Calculated properties

gaseous SiHFBr2, name: dibromofluorosilane by ωB97X-D3(BJ) => energy of zero-point vibrations 0.397 eV, lowest harmonic vibrational wavenumber 120 cm⁻¹, highest harmonic vibrational frequency 2339 cm⁻¹
gaseous Mo(CO)2(PMe3)⁻, doublet, anion of: dicarbonyl(trimethylphosphine)molybdenum by ωB97X-D3(BJ) => energy of zero-point vibrations 3.587 eV